First-principles data

formula; space group; system; functional; remark; result
hexagonal Ti₅Ge₃; P6₃/mcm; +2% biaxial strain in the (0001) plane; MACE-MPA-0 (machine-learned potential); -; "strain energy per atom 12.59 meV/atom; mean biaxial stress (tension positive) 6.065 GPa"
hcp Ir; P63/mmc; +1% biaxial strain in the (0001) plane; PET-MAD-S 1.6 (machine-learned potential); -; "strain energy per atom 4.537 meV/atom; mean biaxial stress (tension positive) 4.911 GPa"
Si6C5Ge; Cm; -4.5% biaxial strain in the (010) plane, other dimensions held; PBEsol; doubtful; strain energy per atom 79.25 meV/atom
GeC; P3m1; -4.5% biaxial strain in the (0001) plane, other dimensions held; GFN1-xTB (tight binding); -; "strain energy per atom 71.88 meV/atom; mean biaxial stress (tension positive) -22.78 GPa"
Mg3Sb2; P-3m1; +1% biaxial strain in the (11-20) plane, other dimensions held; PBEsol; -; "strain energy per atom 1.626 meV/atom; mean biaxial stress (tension positive) 0.994 GPa"
4H-silicon carbide; -; +2% uniaxial strain along [11-20], other dimensions held; Tersoff (force field); -; "strain energy per atom 6.141 meV/atom; axial stress under uniaxial loading (tensile positive) 9.389 GPa"
Ca2FeO3Cl; -; sheet, -2% biaxial strain in its plane; PBE; doubtful; strain energy per atom 8.355 meV/atom
tetragonal Cu₂ZnSnSe₄ (CZTSe); I4̄2m; -3% uniaxial strain along [001]; PBEsol; -; "strain energy per atom 2.666 meV/atom; axial stress under uniaxial loading (tensile positive) -1.196 GPa"
rhombohedral Co₄GaGe₃; R3; +1% biaxial strain in the (11-20) plane; CHGNet 0.3.0 (machine-learned potential); -; "strain energy per atom 1.271 meV/atom; mean biaxial stress (tension positive) 1.664 GPa"
W2S3Se; -; sheet, +1% uniaxial strain along a shortest lattice vector; GFN1-xTB (tight binding); -; "strain energy per atom 1.016 meV/atom; in-plane uniaxial stress (+ tensile, − compressive) 1.065 N/m"
orthorhombic MgAl₃; Cmmm; -1.5% biaxial strain in the (001) plane; PBE+D4; doubtful; strain energy per atom 3.147 meV/atom
Ga2BAs3; Imm2; -2% biaxial strain in the (010) plane; LDA; -; "strain energy per atom 9.681 meV/atom; mean biaxial stress (tension positive) -4.206 GPa"
ScInGa2O6; P-3m1; -2% biaxial strain in the (0001) plane; PBEsol; -; "strain energy per atom 9.772 meV/atom; mean biaxial stress (tension positive) -6.891 GPa"
tetragonal MgHgZn₂Te₄; P4̄m2; -2.25% uniaxial strain along [100], other dimensions held; PET-OMat-S (machine-learned potential); -; "strain energy per atom 3.349 meV/atom; axial stress under uniaxial loading (tensile positive) -1.504 GPa"
hexagonal GeSb4Te7; P-3m1; -2% biaxial strain in the (0001) plane; rev-vdW-DF2; -; "strain energy per atom 5.726 meV/atom; mean biaxial stress (tension positive) -1.507 GPa"
SnMoSe4; -; sheet, +2.4% uniaxial strain in its plane, at right angles to a shortest lattice vector; r2SCAN; doubtful; strain energy per atom 4.326 meV/atom
rhombohedral LaBiAl₂O₆; R32; -3% biaxial strain in the (0001) plane; CHGNet 0.3.0+D3(BJ) (machine-learned potential); -; "strain energy per atom 18.75 meV/atom; mean biaxial stress (tension positive) -10.18 GPa"
D019 Ti3Ga; P63/mmc; +1.5% uniaxial strain along [11-20], other dimensions held; rev-vdW-DF2; -; "strain energy per atom 1.774 meV/atom; axial stress under uniaxial loading (tensile positive) 2.508 GPa"
tetragonal BeO (beryllia); P4₂/mnm; -2% biaxial strain in the (001) plane; PBEsol; -; "strain energy per atom 7.653 meV/atom; mean biaxial stress (tension positive) -8.277 GPa"
monoclinic SiCO₄; P2₁; +2.4% biaxial strain in the (001) plane; PBEsol; -; "strain energy per atom 4.246 meV/atom; mean biaxial stress (tension positive) 3.240 GPa"
tetragonal PtZnSeTe; P4/mmm; +2.4% uniaxial strain along [110]; PET-MAD-S 1.6 (machine-learned potential); -; "strain energy per atom 5.589 meV/atom; axial stress under uniaxial loading (tensile positive) 3.510 GPa"
hexagonal Cu₂Cd; P6₃/mmc; +2% uniaxial strain along [11-20]; PET-OMat-S (machine-learned potential); -; "strain energy per atom 1.330 meV/atom; axial stress under uniaxial loading (tensile positive) 1.415 GPa"
rhombohedral K₄ZnP₂; R3̄m; +4.5% shear strain between [0001] and [1-100]; MACE-MPA-0 (machine-learned potential); -; "strain energy per atom 1.217 meV/atom; shearing stress 0.259 GPa"
cassiterite (stannic oxide); -; -2% biaxial strain in the (110) plane; SevenNet-0 (machine-learned potential); -; "strain energy per atom 14.80 meV/atom; mean biaxial stress (tension positive) -9.864 GPa"